With evGW0@r2SCAN, we obtain for tetragonal Al3K2 (I4/mmm, #139) (on the lattice of K2In3) a calculated minimum vertical band gap of 0.771 eV.